DFT results

Q: What does r2SCAN+rVV10 give for α-cobalt diiodide [P-3m1, no. 164]?
A: The energy of antiparallel relative to parallel spins with identical cell and atomic positions is -9.2 meV per magnetic atom, the change in the magnetic energy difference (antiparallel minus parallel) per 1% volume increase is 0.91 meV per magnetic atom, the FM/AFM ratio of local magnetic moment magnitudes is 1.00, the relative volume difference between parallel and antiparallel spin alignments (parallel minus antiparallel) is 0.76 %, the absolute change in E_AFM − EFM at ΔV/V = +1% is 0.91 meV per magnetic atom and the unsigned relative volume change to equalize the energies of the two spin orders is 9.6 %.

Task: estimate the r2SCAN+U result for VFeCu2O4 [P21/m, no. 11].
Answer: energy of antiparallel relative to parallel spins with identical cell and atomic positions -35.9 meV per magnetic atom, change in the magnetic energy difference (antiparallel minus parallel) per 1% volume increase 3.35 meV per magnetic atom, relative volume difference between parallel and antiparallel spin alignments (parallel minus antiparallel) 0.75 %, FM/AFM ratio of local magnetic moment magnitudes 1.02, proportion of the energy gain from antiparallel spin ordering removed by expanding the cell volume by 1% 9.3 % and stabilisation energy of antiparallel over parallel spin order on the same fixed structure 36 meV per magnetic atom

Q: What does r2SCAN+U give for Ac2CoNiO6 [R-3, no. 148]?
A: The energy of antiparallel relative to parallel spins with identical cell and atomic positions is 72.8 meV per magnetic atom, the change in the magnetic energy difference (antiparallel minus parallel) per 1% volume increase is -0.47 meV per magnetic atom, the relative volume difference between parallel and antiparallel spin alignments (parallel minus antiparallel) is -0.08 % and the FM/AFM ratio of local magnetic moment magnitudes is 1.07.

Task: estimate the r2SCAN+U result for nickel(III) fluoride (NiF3) [R-3, no. 148].
Answer: energy of antiparallel relative to parallel spins with identical cell and atomic positions 10.8 meV per magnetic atom, change in the magnetic energy difference (antiparallel minus parallel) per 1% volume increase 0.41 meV per magnetic atom, relative volume difference between parallel and antiparallel spin alignments (parallel minus antiparallel) 0.14 %, FM/AFM ratio of local magnetic moment magnitudes 1.06, absolute change in E_AFM − EFM at ΔV/V = +1% 0.41 meV per magnetic atom and unsigned relative volume change to equalize the energies of the two spin orders 24.9 %

Q: What does DFT-r2SCAN give for Co4MnSc3 [Im-3m, no. 229]?
A: The energy of antiparallel relative to parallel spins with identical cell and atomic positions is 86.4 meV per magnetic atom, the change in the magnetic energy difference (antiparallel minus parallel) per 1% volume increase is -2.03 meV per magnetic atom, the relative volume difference between parallel and antiparallel spin alignments (parallel minus antiparallel) is -1.19 % and the FM/AFM ratio of local magnetic moment magnitudes is 1.06.

Q: What does r2SCAN+rVV10 give for vanadium dibromide (VBr2) [P-3m1, no. 164]?
A: The energy of antiparallel relative to parallel spins with identical cell and atomic positions is -50.6 meV per magnetic atom, the change in the magnetic energy difference (antiparallel minus parallel) per 1% volume increase is 2.14 meV per magnetic atom, the relative volume difference between parallel and antiparallel spin alignments (parallel minus antiparallel) is 2.08 %, the FM/AFM ratio of local magnetic moment magnitudes is 1.02, the absolute change in E_AFM − EFM at ΔV/V = +1% is 2.14 meV per magnetic atom and the unsigned relative volume change to equalize the energies of the two spin orders is 16.2 %.

Task: estimate the r2SCAN+U result for ReNiF6 [Pn-3, no. 201].
Answer: energy of antiparallel relative to parallel spins with identical cell and atomic positions -24.5 meV per magnetic atom, change in the magnetic energy difference (antiparallel minus parallel) per 1% volume increase 2.11 meV per magnetic atom, relative volume difference between parallel and antiparallel spin alignments (parallel minus antiparallel) 1.48 %, FM/AFM ratio of local magnetic moment magnitudes 1.02, absolute change in E_AFM − EFM at ΔV/V = +1% 2.11 meV per magnetic atom and unsigned relative volume change to equalize the energies of the two spin orders 10.3 %

Q: What does r2SCAN+U give for FeCoF6 [P2/m, no. 10]?
A: The energy of antiparallel relative to parallel spins with identical cell and atomic positions is -211.9 meV per magnetic atom, the change in the magnetic energy difference (antiparallel minus parallel) per 1% volume increase is 5.13 meV per magnetic atom, the relative volume difference between parallel and antiparallel spin alignments (parallel minus antiparallel) is 1.22 % and the FM/AFM ratio of local magnetic moment magnitudes is 1.02.

Q: What does r2SCAN+U give for Ca4MnO5 [C2/m]?
A: The energy of antiparallel relative to parallel spins with identical cell and atomic positions is -3.2 meV per magnetic atom, the change in the magnetic energy difference (antiparallel minus parallel) per 1% volume increase is 0.21 meV per magnetic atom, the relative volume difference between parallel and antiparallel spin alignments (parallel minus antiparallel) is 0.02 % and the FM/AFM ratio of local magnetic moment magnitudes is 1.00.

Q: What does DFT-r2SCAN give for CuNi3H2 [Cmmm, no. 65]?
A: The energy of antiparallel relative to parallel spins with identical cell and atomic positions is 7.4 meV per magnetic atom, the change in the magnetic energy difference (antiparallel minus parallel) per 1% volume increase is 0.36 meV per magnetic atom, the FM/AFM ratio of local magnetic moment magnitudes is 2.07 and the relative volume difference between parallel and antiparallel spin alignments (parallel minus antiparallel) is 0.06 %.

Task: estimate the r2SCAN+U result for CrVF6 [R-3].
Answer: energy of antiparallel relative to parallel spins with identical cell and atomic positions 2.7 meV per magnetic atom, change in the magnetic energy difference (antiparallel minus parallel) per 1% volume increase -0.31 meV per magnetic atom, relative volume difference between parallel and antiparallel spin alignments (parallel minus antiparallel) -0.30 %, FM/AFM ratio of local magnetic moment magnitudes 1.01, absolute change in E_AFM − EFM at ΔV/V = +1% 0.31 meV per magnetic atom and unsigned relative volume change to equalize the energies of the two spin orders 6.8 %

Task: estimate the r2SCAN+U result for Co3P2O10H2 [P-1, no. 2].
Answer: energy of antiparallel relative to parallel spins with identical cell and atomic positions -26.6 meV per magnetic atom, change in the magnetic energy difference (antiparallel minus parallel) per 1% volume increase 0.98 meV per magnetic atom, relative volume difference between parallel and antiparallel spin alignments (parallel minus antiparallel) 0.16 % and FM/AFM ratio of local magnetic moment magnitudes 1.00

Task: estimate the r2SCAN+U result for tetragonal bismuth cobaltate.
Answer: energy of antiparallel relative to parallel spins with identical cell and atomic positions -155.3 meV per magnetic atom, change in the magnetic energy difference (antiparallel minus parallel) per 1% volume increase 6.35 meV per magnetic atom, relative volume difference between parallel and antiparallel spin alignments (parallel minus antiparallel) 1.75 %, FM/AFM ratio of local magnetic moment magnitudes 1.02, proportion of the energy gain from antiparallel spin ordering removed by expanding the cell volume by 1% 4.1 % and stabilisation energy of antiparallel over parallel spin order on the same fixed structure 155 meV per magnetic atom

Q: What does r2SCAN+U give for Ac2MnNiO6 [R-3, no. 148]?
A: The energy of antiparallel relative to parallel spins with identical cell and atomic positions is 46.5 meV per magnetic atom, the change in the magnetic energy difference (antiparallel minus parallel) per 1% volume increase is -1.13 meV per magnetic atom, the relative volume difference between parallel and antiparallel spin alignments (parallel minus antiparallel) is -0.17 % and the FM/AFM ratio of local magnetic moment magnitudes is 1.02.

Task: estimate the r2SCAN+U result for delafossite silver iron oxide [R-3m, no. 166].
Answer: energy of antiparallel relative to parallel spins with identical cell and atomic positions -11.5 meV per magnetic atom, change in the magnetic energy difference (antiparallel minus parallel) per 1% volume increase 0.13 meV per magnetic atom, FM/AFM ratio of local magnetic moment magnitudes 1.01 and relative volume difference between parallel and antiparallel spin alignments (parallel minus antiparallel) 0.03 %

Task: estimate the r2SCAN+U result for PdNiRbF5 [Pmmm, no. 47].
Answer: energy of antiparallel relative to parallel spins with identical cell and atomic positions -24.4 meV per magnetic atom, change in the magnetic energy difference (antiparallel minus parallel) per 1% volume increase 1.01 meV per magnetic atom, relative volume difference between parallel and antiparallel spin alignments (parallel minus antiparallel) 0.20 %, FM/AFM ratio of local magnetic moment magnitudes 1.03, proportion of the energy gain from antiparallel spin ordering removed by expanding the cell volume by 1% 4.2 % and stabilisation energy of antiparallel over parallel spin order on the same fixed structure 24 meV per magnetic atom